- ScLaAl2Si2 (P-3m1): PBEsol lowest zone-center optical phonon frequency (negative if imaginary) 109.0 cm^-1, ρ_ph(300 K) in the ab plane 23.83 μΩ·cm, c-axis resistivity due to electron-phonon scattering at 300 K 38.97 μΩ·cm, electron-phonon coupling strength λ 0.197, mean free path l_e of conduction electrons at 300 K 11.41 nm
- TaMo7 (Cmmm, No. 65): PBEsol lowest zone-center optical phonon frequency (negative if imaginary) 149.3 cm^-1, electron-phonon coupling strength λ 0.323, mean free path l_e of conduction electrons at 300 K 15.46 nm